Computed values

| Formula | Functional | Remark | Thermochemical threshold at 0 K [eV] |
|---|---|---|---|
| the gas-phase dissociative ionization e⁻ + Sc(NHMe)3 → Sc(NHMe)2 + NHMe⁺ (rearranged) + 2 e⁻ | CCSD(T)//ωB97X-D3(BJ) | not checked against measurements | 10.05 |